{"compound": "Si vacancy near the interface of SiO2 on 4H-SiC(11-20)", "system": "6.8 Å into the 4H-SiC from interface 2, at a site bonded to 4 C", "method": "HISS", "remark": "one site in one model; shallow levels aren't counted; the defect moves or rebonds away from this site", "stable charge state at the VBM of 4H-SiC [e]": 2, "stable charge q for a Fermi energy at the 4H-SiC conduction-band edge [e]": -3}
{"compound": "V_O centre in the near-interface region of the Al2O3/4H-SiC(0001) system", "system": "3.4 Å into the amorphous Al2O3 from interface 1, the Si face, (0001), of 4H-SiC against Al2O3, at a site bonded to 3 Al", "method": "HSE06", "remark": "one site in one model; shallow levels aren't counted; includes a wider rearrangement of the stack; a lower structure may be missing", "stable charge state at the VBM of 4H-SiC [e]": 2, "stable charge q for a Fermi energy at the 4H-SiC conduction-band edge [e]": 0.00}